amorphous HfO2 with 6.7 OH per nm², reaction O-H* + MoCl5 → O-MoCl4* + HCl at a full inhibitor layer of acetylacetone (enol) (bound by Hacac + OH* → C5H7O2* + H2O; 3.3 per nm²), 1.19 nm² cell, gas at 10 Pa by transition-state theory on HSE06-D3(BJ)//r2SCAN+rVV10 (remark: not checked against measurements; from a constrained structure, not a true saddle; one patch of a glass that a learned potential made; with estimated vibrations) → log10 of the reaction probability per collision (400 °C) -5.8